According to r²SCAN+U, a (110) slab of triclinic V2NiO6 (outermost layer O, subsurface a half layer of O, O, V and V2O2) has a magnetization integrated within the sphere around each topmost Ni atom of 1.64 μ_B.
At the r2SCAN level, the (010) surface of RuIrO4 [Cmmm] (ending in O over RuIrO2) shows a magnetization integrated within the sphere around each topmost Ru atom of 0.97 μ_B.
At the r²SCAN+rVV10 level, a (010) slab of lanthanum ytterbium selenide LaYbSe3 [Cmcm] (outermost layer a half layer of La, subsurface 2 Se) shows a magnetization integrated within the sphere around each topmost Yb atom of 0.60 μ_B.
At the r²SCAN+U level, the (010) surface of YMnAlO5 [Pbam] (ending in half a plane of Y over half a plane of O, half a plane of O, half a plane of Y and Al) shows a magnetization integrated within the sphere around each topmost Mn atom of 2.50 μ_B.
At the r2SCAN level, a (105) slab of CoCu2Ba2O2S2 [I4/mmm] (outermost layer a half layer of O, subsurface Cu) shows a magnetization integrated within the sphere around each topmost Co atom of 2.17 μ_B.
At the r2SCAN level, a (001) slab of intermetallic Co3Ga [Pmmn] (outermost layer CoGa, subsurface 2 Co) shows a magnetization integrated within the sphere around each topmost Co atom of 2.06 μ_B.
According to r2SCAN, a (100) slab of intermetallic Sc5TiZn6 [Cmmm] (outermost layer Sc5TiZn6, subsurface Sc5TiZn6) has a magnetization integrated within the sphere around each topmost Ti atom of 1.34 μ_B.
According to r2SCAN, the (110) surface of Y2FeC4 [Ibam] (ending in Y over C) has a magnetization integrated within the sphere around each topmost Fe atom of 0.38 μ_B.
At the r2SCAN level, a (03-1) slab of chromium vanadium selenide CrV3Se6 [P-1] (outermost layer CrV3Se6, subsurface CrV3Se6) shows a magnetization integrated within the sphere around each topmost V atom of 1.67 μ_B and a magnetization integrated within the sphere around each topmost Cr atom of 3.39 μ_B.
At the r²SCAN+U level, the (10-1) surface of La2TiVO6 [P21/c] (ending in O over O and O) shows a magnetization integrated within the sphere around each topmost V atom of 2.01 μ_B.
According to r2SCAN, a (20-1) slab of scandium iron germanide Sc2FeGe2 [C2/m] (outermost layer Sc, subsurface Ge) has a magnetization integrated within the sphere around each topmost Fe atom of 2.42 μ_B.
According to r²SCAN+U, a (001) slab of double perovskite WNiSr2O6 [I4/m] (outermost layer a half layer of Sr2O2, subsurface NiWO4) has a magnetization integrated within the sphere around each topmost Ni atom of 1.64 μ_B.
According to r2SCAN, the (0001) surface of ScFe6Sn6 [P6/mmm] (ending in half a plane of Sn over Sn) has a magnetization integrated within the sphere around each topmost Fe atom of 2.88 μ_B.
At the r²SCAN+rVV10 level, the (10-11) surface of Ba3GdInS6 [R-3c] (ending in half a plane of In over S) shows a magnetization integrated within the sphere around each topmost Gd atom of 6.95 μ_B.
According to r²SCAN+rVV10, the (100) surface of PuSbTe [P4/nmm] (ending in PuSbTe over PuSbTe) has a magnetization integrated within the sphere around each topmost Pu atom of 5.06 μ_B.
At the r²SCAN+U level, a (001) slab of uranium vanadium oxide UV3O10 [P-1] (outermost layer O, subsurface O) shows a magnetization integrated within the sphere around each topmost V atom of 0.00 μ_B.